At the HSE12s level, B2 CoFe (Pm3̄m) shows a DOS within ~0.2 eV of EF of 0.155 states/eV per atom, a near-EF spin polarization of 50.80 % and a largest atomic spin magnetic moment of 3.491 μB. In the lab, CoFe (Pm-3m) shows an ordered moment of 2.9 μB (for Fe, ordered alloy, neutron diffraction and magnetometer).

At the HSE06 hybrid DFT level, hexagonal BPt₂ (P6₃/mmc) (sheared by +3.38% between the [0001] and [112̄0] axes) shows a calculated Eg of 0.00 eV.

At the HSE06 hybrid DFT level, tetragonal AuLaSnZn₂ (I4mm) shows a B0 of 77 GPa.

At the PET-MAD-S 1.6 (machine-learned potential) level, trigonal ordered Sn₀.₅Ge₁.₅C (P3m1) (under 2.5 GPa) (remark: without LO-TO splitting) shows an ω_max(Γ) of 691 cm⁻¹.